Formula, Method, Al-C bond length in the transition state (breaking bond) [Å], "ν_imag of the transition state (magnitude, slab frozen) [cm-1]", net Bader charge on the adsorbate in the activated complex [e], Zero-point energy correction to the forward activation energy [eV]
"surface reaction Al(C2H5)2Cl_ads → Al(C2H5)Cl_ads + C2H5_ads on NiAl(100), Al termination", rev-vdW-DF2, 2.41, 105, -1.16, -0.02